Computed values

| Compound | Space group | Case | Method | Remark | Result |
|---|---|---|---|---|---|
| N dangling bond (backed by two Si) with added H near the interface of SiO2 on Si3N4 | - | 6.0 Å into the amorphous Si3N4 from interface 2 | DFT-r2SCAN | one site in one model; a lower structure may be missing; not checked against measurements | dissociation energy for release of a free H atom, defect charge q = 0 in both initial and final states 4.83 eV; binding energy Eb referenced to an isolated H atom, positive for a bound state, for the Fermi level at the valence band maximum of amorphous Si3N4 4.83 eV; binding energy of H relative to a free H atom (positive if bound), Fermi level at midgap of amorphous Si3N4 3.85 eV; binding energy of H relative to a free H atom (positive if bound), Fermi level at the CBM of amorphous Si3N4 2.08 eV |
| a-GaZnO (Ga:Zn = 1:5) | - | Zn atom (bonded to 5 O; 3.25 Å from the defect) at interstitial H (charge +1; as a hydroxyl; nearest metals Zn at 2.4 Å, Zn at 2.4 Å, Zn at 2.6 Å, Zn at 2.8 Å and Zn at 2.8 Å) | LAK on r2SCAN geometries | such values missed their lab check; a learned potential made the glass; includes a lasting rearrangement of the glass | C_Q (e²qQ/h) of ⁶⁷Zn -17.6 MHz |
| wurtzite AlN with Si on 6.25% of the cation sites and compensating vacancies on 2.08% of the cation sites | - | (0001) film at -3% biaxial strain, one quasi-random Al44Si3N48 cell | DFT (LDA) | not checked against measurements | ε11^S (static, ⊥ c) 7.90; c-axis static dielectric constant, strain-clamped 9.21 |
| bare ruthenium(0001) versus amorphous Al2O3, OH coverage 7.2 nm⁻² | - | initial uptake of bis(cyclopentadienyl)ruthenium with no inhibitor, precursor at 10 Pa | transition-state theory on r2SCAN+rVV10 (no better than guessing on published processes) | this method missed its lab check on sticking probabilities; first steps on ideal surfaces, not a film's selectivity; one patch of a glass that a learned potential made; the slab has a lower form; this approach missed its lab check on selectivity; uptake on Ru(0001) may be too high | orders of magnitude by which uptake on Ru(0001) is faster than on Al2O3 at 150 °C 20.1; orders of magnitude by which uptake on Ru(0001) is faster than on Al2O3 at 250 °C 17.2; orders of magnitude by which uptake on Ru(0001) is faster than on Al2O3 at 350 °C 15.1 |
| gas-phase reaction Ti(NHEt)(NMe2)3 → TiH(NMe2)3 + HN=CHMe | - | - | r2SCAN-D4//PBE0-D3(BJ) | not checked against measurements | enthalpy of reaction at 298 K 185.6 kJ/mol |
| elimination of a neutral Mn atom from gaseous Mn(O2CH)⁻ to form O2CH⁻ | - | - | ωB97M-V//ωB97X-D3(BJ) | not checked against measurements | ΔE_diss(0 K) 1.15 eV |
| silicon | - | As_Si-Cl_i pair, in its lowest form at each charge | DFT-HSE06 | the pair may not be bound | lowest principal value of the defect elastic dipole, q = +2, Fermi energy at the valence-band maximum (expansion positive) 6.5 eV; middle principal elastic dipole moment at charge +2, Fermi level at VBM (sign convention: positive expands the crystal) 8.1 eV; P1 in the +2 charge state for EF = Ev (elastic dipole principal values ordered P1 ≥ P2 ≥ P3, positive for dilatation of the crystal) 27.9 eV |
| gas-phase dissociative electron attachment e⁻ + Sn(allyl)Me3 → SnMe3 + allyl⁻ | - | - | B2GP-PLYP-D3(BJ)//ωB97X-D3(BJ) | not checked against measurements | thermochemical onset at 0 K 1.90 eV |
| α-cristobalite SiO2(101) slab with single (Q3) silanols at a coverage of 4.9 nm⁻² | - | C atom (in a molecule with no bond to the surface; bonded to 3 H and C) of intact adsorbed BuPO3H2, coverage 0.61 per nm² | PBEsol ΔSCF on r2SCAN+rVV10 geometries | not checked against measurements | core-level C 1s binding-energy shift (relative to C bonded to 3 H and C in gaseous BuPO3H2) -0.31 eV |
| amorphous In-Ga-Zn oxide (In:Ga:Zn = 1:3:2) | - | In atom (bonded to 6 O; 3.24 Å from the defect) at interstitial H (charge +1; as a hydroxyl; nearest metals Ga at 2.4 Å, Ga at 2.5 Å, Ga at 2.5 Å, Ga at 2.7 Å and In at 3.2 Å) | HSE06 on r2SCAN geometries | such values missed their lab check, which had only other elements; a learned potential made the glass | quadrupole coupling constant C_Q of ¹¹⁵In -315 MHz |
| initially bare anatase TiO2(101), after replacing 7.8 O per nm² by 2 F each | - | 1.16 nm² cell | r2SCAN+rVV10 | a rebuilt layer, which a real surface needn't reach | pre-modification mean Bader charge, lifted surface Ti bonded to 6 added F 2.33 e; post-modification mean Bader charge, lifted surface Ti bonded to 6 added F 2.48 e |
| amorphous Ga-Zn oxide (Ga:Zn = 2:1) | - | Zn atom (bonded to 4 O at 1.90 to 2.07 Å), defect-free, quenched sample 2 | r2SCAN with semicore states | such values missed their lab check; a learned potential made the glass | C_Q (e²qQ/h) of ⁶⁷Zn -18.0 MHz |
| a free-standing (-101) film of 8 cation layers cut from monoclinic (P21/c) ZrO2 | - | bare | HSE06 on r2SCAN+rVV10 geometries | not checked against measurements; the k-mesh can miss a band edge | ionisation energy I (mean of top and bottom faces) 7.41 eV; Eea averaged over the two sides 1.96 eV; calculated E_gap (counting any surface states) 5.44 eV |
| hydrogen-covered 4H-SiC(0001) | - | reaction NH3(g) + H* → NH2* + H2(g) (exchange with a surface group; the two bonds swap partners) at a surface Si atom, 0.98 nm² cell | ωB97M-V//r2SCAN+rVV10 | not checked against measurements | E_ads before reaction (negative = bound) -0.11 eV; reaction energy from separated reactants to separated products -0.52 eV; energy of reaction from isolated reactants to adsorbed products, before any product desorbs -0.58 eV; ΔE_des of the gaseous product 0.05 eV |
| AlPt | P2_13 | free-standing [100] nanowire (d = 0.48 nm), 6 atoms per repeat, as Al3Pt3, 300 K, current along the wire | PBEsol + non-self-consistent spin-orbit coupling on rescaled r2SCAN geometries | not checked against measurements; partly reconstructed from the ideal cut | ballistic conductance 3.00 G₀; area-specific ballistic conductance G_bal/A 1.31 ×10¹⁵ S/m²; ballistic conductance per unit area normalised by its bulk value 6.61; σ/σ_bulk in the constant relaxation time approximation with τ = τ_bulk 10.1 |
| reaction Ru(cymene)(chd)* → Ru(chd)* + cymene* on Ru(0001) | - | chd: 1,3-cyclohexadiene, cymene: p-cymene | harmonic transition-state theory on optB88-vdW//rev-vdW-DF2 | the same calculation in rev-vdW-DF2 missed its lab check on barriers; the path may rise further; only an estimate, as no saddle converged | lg(k_fwd/s⁻¹) at 200 °C 2.9; lg(k_fwd/s⁻¹) at 300 °C 4.6; lg(k_fwd/s⁻¹) at 400 °C 5.8; log10 of the reverse reaction rate per site in s⁻¹ at unit coverages and 300 °C -18.1; log10 of the probability of reaction per surface impingement from the gas at 300 °C 0.0 |
| the gas-phase dissociation SiFCl2I⁺ → SiFCl2 + I⁺ | - | - | ωB97M-V//ωB97X-D3(BJ) | not checked against measurements | ΔE_diss(0 K) 3.66 eV |
| tetragonal (P42/nmc) Hf0.25Zr0.75O2 with Gd on 12.5% of the cation sites and compensating vacancies on 3.12% of the O sites | - | stress-free, one quasi-random Zr21Hf7Gd4O62 cell | r2SCAN+rVV10 | the tetragonal cell is distorted, and is tetragonal only on average | volume/cation 34.01 Å³ |
| the aqueous cleavage of the Si-Si bond of SiH2F-SiH3 (a cluster model of silicon) by water | - | 3 further explicit waters, in pure water, associative path | DLPNO-CCSD(T)/CBS//B3LYP-D4 plus ωB97M-V/SMD solvation | this method missed its lab check; the change with temperature is unreliable; the vibrations don't confirm a saddle | log10(k_Eyring/s⁻¹) per bond at 80 °C in pure water -4.2; log10(k_Eyring/s⁻¹) per bond at 160 °C in pure water -2.5 |
| β-silicon nitride | P6_3/m | C_Si-H_i pair, charge -1, atom: C with 1 H at 1.09 Å and 3 N at 1.48 to 1.54 Å, part of the defect | r2SCAN ΔSCF | such values missed their lab check | C 1s XPS chemical shift vs. C on the Si site (q = 0) -1.98 eV; initial-state C 1s binding-energy shift with respect to the C_Si defect with charge 0 -2.20 eV; final-state component of the C 1s CLS (vs. C_Si with q = 0) 0.22 eV |
| gas-phase reaction GaH2(tBu) → GaH2 + tBu | - | - | r2SCAN-D4//PBE0-D3(BJ) | not checked against measurements | bond dissociation enthalpy at 298 K 236.3 kJ/mol |
| bare TiN(100) | - | reaction Ru(PhEt)(Et-chd) → Ru(PhEt)* + Et-chd* (Ru(PhEt)(Et-chd) = (1-ethyl-1,4-cyclohexadiene)(ethylbenzene)ruthenium) at a full inhibitor layer of butylphosphonic acid (bound by BuPO3H2 → PC4H10O3* + ½ H2; 5.6 per nm²), 1.78 nm² cell, gas at 10 Pa | transition-state theory on rev-vdW-DF2//r2SCAN+rVV10 | not checked against measurements; a structure isn't fully relaxed; a surface atom is drawn up, over an unknown barrier; from a constrained structure, not a true saddle; its electronic state is in doubt; the final products' energy is unknown; with estimated vibrations | log10 of the net turnover frequency in s⁻¹ at 150 °C, neglecting competing reactions -130.2; log10 of the net turnover frequency in s⁻¹ at 250 °C, neglecting competing reactions -105.6; log10 of the net turnover frequency in s⁻¹ at 350 °C, neglecting competing reactions -88.8 |
| MoOBr4 adsorbate on a Mo/Si-terminated (110) slab of tetragonal MoSi2 | - | - | rev-vdW-DF2 | this method missed its lab check on binding energies | harmonic ΔG_ads at 200 °C, 10 Pa -4.15 eV; harmonic ΔG_ads at 300 °C, 10 Pa -3.87 eV; harmonic ΔG_ads at 400 °C, 10 Pa -3.59 eV |
| Pb3Zr5Si | P6_3/mcm | r2SCAN structure | r2SCAN + Boltzmann transport with a constant mean free path | not checked against measurements | three-axis average of the transverse orbital MR at a field-mean free path product of 100 T nm 4.0 %; three-axis average of the transverse orbital MR at a field-mean free path product of 1000 T nm 79 %; three-axis-averaged longitudinal orbital magnetoresistance at Bλ = 100 T·nm 2.0 %; three-axis-averaged longitudinal orbital magnetoresistance at Bλ = 1000 T·nm 26 % |
| gaseous GaCl3(py) | - | name: trichloro(pyridine)gallium | ωB97M-V//ωB97X-D3(BJ) | - | energy change of the cation on relaxation from the neutral geometry -0.94 eV; E(anion, optimized) − E(anion, neutral geometry) -0.40 eV |
| the aqueous cleavage of the Ga-O bond of Ga(OH)2(H2O)-OGa(OH)2(H2O) (a cluster model of Ga2O3) by NH3 | - | 3 further explicit waters, etchant at 1 mol/L, a path on which the metal first binds the new group | B3LYP-D4/C-PCM | this method missed its lab check; the metal has fewer neighbors than in many solids, so may react far more easily than its film; the metal may hold too few waters; ωB97M-V's barriers on metals are below measured ones; forms with a further bridge, which can be much lower, were left out | Gibbs free energy increase at 25 °C between the two points that define the ωB97M-V barrier 46.1 kJ/mol |
| (Sc, Nb) co-doped monoclinic ZrO2 (P21/c) with 3.12% Sc and 3.12% Nb on the cation sites | - | stress-free, one quasi-random Zr30ScNbO64 cell | HSE06 on r2SCAN+rVV10 geometries | not checked against measurements | highest occupied level relative to that of the polar Pca2_1 phase, aligned at the anions 0.00 eV; conduction band minimum relative to that of the polar Pca21 phase (aligned at the anions) -0.07 eV |
| bare Cu(111) surface | - | surface Cu atom (bonded to 9 Cu, and to N of the adsorbate; 0.1 Å above the adsorbate-free surface's top heavy atom; one of 2 alike) beside intact adsorbed Me2NNH2, coverage 1.14 per nm² | RPBE ΔSCF on r2SCAN+rVV10 geometries | its lab check passed, but had no case like this | binding energy of the Cu 2p3/2 photoemission line (zero at the Fermi level, calibrated using one measured line) 932.50 eV; Cu 2p3/2 relative binding energy (substrate line set to zero) -0.31 eV |
| aqueous cleavage of the Si-N bond of Si(OH)3-N(SiH3)2 (a cluster model of silicon nitride) by NH2OH (by its O) | - | 3 further explicit waters, etchant at 1 mol/L, associative path | LC-ωPBE-D3(BJ)/SMD//B3LYP-D4 | this method missed its lab check; the change with temperature is unreliable; ωB97M-V's Si-N barriers are far below those from measured etch rates | log₁₀(k_TST/s⁻¹) per bond (80 °C, [etchant] = 1 M) -0.6 |
| bare Si(001)-2×1 surface | - | reaction C2H2(g) → C2H2* (addition to dangling bonds; one C atom bonds to each site) at neighbouring atoms of two dimers in one row (bare Ge and bare Ge), 2.36 nm² cell | r2SCAN+rVV10 | this method missed its lab check on barriers; a state with two lone dangling bonds may have a lower, spin-polarized form | activation energy from the adsorbed state 0.22 eV; transition state energy with respect to the isolated reactants -0.35 eV; energy barrier of the reverse step 1.69 eV |
| surface reaction CH3CHO_ads → CH3CO_ads + H_ads on CoSi2(110), Co/Si termination | - | - | r2SCAN+rVV10//rev-vdW-DF2 | not checked against measurements | reaction energy at infinite separation of the adsorbed species 0.27 eV |
| wurtzite-phase AlN (0001) layer between two grounded Ti-terminated TiB2 (0001) contacts | - | 8 cation planes thick, AlB2-type TiB2 strained to fit the film, abrupt single-domain model | r2SCAN+rVV10 | not checked against measurements | lowest eigenvalue of the in-plane strain tensor of the electrode matched to the film (tension positive) 2.6 %; max. principal electrode strain for lattice matching to the film (tensile > 0) 2.6 % |